Calculated properties

According to r2SCAN ΔSCF on r2SCAN+rVV10 geometries, a surface O atom (bonded to H and Hf, and to Al of the adsorbate; 0.1 Å above the adsorbate-free surface's top heavy atom) beside the adsorbed product of the step O-AlMe(OiPr)* + H2O → O-Al(OH)(OiPr)* + CH4 (earlier: AlMe2(OiPr) monomer binds at O-H and loses Me as CH4) on hydroxylated (1̄11) face of monoclinic-phase HfO₂ bearing 2.3 terminal and 2.3 bridging OH groups per square nanometer (coverage = 0.76/nm2) (remark: its lab check passed, but had no case like this; the product may have lower forms) has a binding energy E_b of the oxygen 1s level with respect to the vacuum level of the surface without adsorbates (calibrated to one measured line) of 537.62 eV, a ΔBE(O 1s) vs. the substrate peak of 2.42 eV, a ΔBE_initial(O 1s) vs. substrate peak of 0.94 eV and a final-state (screening) contribution to the O 1s binding energy shift from the substrate line of 1.48 eV.
According to PBEsol ΔSCF on r2SCAN+rVV10 geometries, a surface O atom (bonded to 2 Zr, and to Al of the adsorbate; 0.2 Å below the adsorbate-free surface's top heavy atom) beside the adsorbed product of the step O-H* + AlMe2(OiPr) → O-AlMe(OiPr)* + CH4 on OH-terminated m-ZrO₂(001) (7.5 bridging OH nm⁻²) (coverage = 0.93/nm2) (remark: its lab check passed, but had no case like this; the product may have lower forms) has a binding energy E_b of the oxygen 1s level with respect to the vacuum level of the surface without adsorbates (calibrated to one measured line) of 535.52 eV and a ΔBE(O 1s) vs. the substrate peak of 0.39 eV.